Simulation summary

NiSi2 in Fm-3m, Ag on Ni's site, rich limits set by the pure elements or spontaneous vacancies, ignoring other compounds
functional: optB86b-vdW on r2SCAN geometries
remark: not checked against measurements
solution energy of Ag under Ni-rich conditions, relative to bulk Ag: 3.40 eV
solution energy of Ag under Si-rich conditions, relative to bulk Ag: 2.41 eV

TaSi$_{2}$ in P6$_{2}$22, no. 180, oxygen trapped by the silicon vacancy, O next to 1 Si, including the vacancy's formation, O taken from H2O with release of H2, removed Si referred to the pure element
functional: RPBE on rescaled r2SCAN geometries
remark: not checked against measurements
E$_{sol}$ (no ZPE): 2.93 eV
ZPE-corrected solution energy (ZPE from r2SCAN): 2.72 eV

RhSi in Pnma, no. 62, Ga interstitial defect
functional: optB86b-vdW on r2SCAN geometries
remark: not checked against measurements; it pushes an atom of Si off its site
solution energy of Ga relative to bulk Ga: 2.36 eV

Rh in Fm$\bar{3}$m, no. 225, substitutional Be
functional: PBEsol on r2SCAN geometries
remark: not checked against measurements
solution energy of Be relative to bulk Be: -0.32 eV